Simulation summary

Ti2InO (P63/mmc) by r²SCAN+rVV10 → V/N 14.1 A^3/atom